r2SCAN meta-GGA predicts that intermetallic CaMgAl₄ [No. 216] has a bulk modulus K of 63 GPa.
r2SCAN meta-GGA gives the calcium magnesium gallium nitride Ca₂MgGaN [No. 123] a bulk modulus K of 61 GPa.
r2SCAN+rVV10 gives AgCuGe₂Te₄ [No. 42] a bulk modulus K of 39 GPa.
r2SCAN meta-GGA gives intermetallic Cu₂Sn [No. 129] a bulk modulus K of 105 GPa.
r2SCAN meta-GGA predicts that intermetallic MgPd₅Ag₄ [No. 123] has a bulk modulus K of 130 GPa.
r2SCAN meta-GGA gives the gadolinium cobalt silicide GdCo₉Si₄ [No. 140] a bulk modulus K of 199 GPa.
r2SCAN+rVV10 gives C₈H₉IO₂ [No. 36] a bulk modulus K of 11 GPa.
r2SCAN+rVV10 gives Y₂Ag₂TeSe₃ [No. 8] a bulk modulus K of 58 GPa.